Within HSEsol, Y-site Ca (Ca_{Y}) in a sheet of InYSSe2 (dopant: Ca, 25%) (remark: doubtful) is found to have a WF of 7.92 eV.
A neutral missing Pd atom (v_{Pd}) in a sheet of palladium disulfide (24-site supercell) was studied in PBEsol, where its WF equals 5.49 eV.
The (100) surface of WGeSi [C2/m] (4.0 Å film) was studied in PBEsol, where its WF equals 4.51 eV.
Within r2SCAN, a sheet of trigonal vanadium disulfide [P-3m1] (3 monolayers) is found to have a WF of 5.61 eV.
Within PBE, a B11 CuTi(100) slab (10.9 Å thick film) is found to have a WF of 3.55 eV.
Within PBE, a MgAgAs-type PbAuY(110) slab (7.1 Å thick film) is found to have a WF of 3.72 eV.
A sheet of SnGeRhVTe6 was studied in PBE (remark: doubtful), where its WF equals 4.74 eV.
Within PBEsol, the (110) surface of TiZrCN [P4/mmm] (4.5 Å film) is found to have a WF of 2.87 eV.
an orthorhombic MnNbP(010) slab [Pnma] (7.1 Å thick film) was studied in RPBE, where its WF equals 4.18 eV.
Within PBE+D3(BJ), a sheet of NbSnS4 [C2/m] (1 layer) (remark: doubtful) is found to have a WF of 5.52 eV.
Within LDA, a trigonal TaSi2C3(11-20) slab [P3m1] (7.9 Å thick film) is found to have a WF of 4.36 eV.
an orthorhombic CuCoSi2(010) slab [Pmc2_1] (17.3 Å thick film) was studied in PBE, where its WF equals 3.98 eV.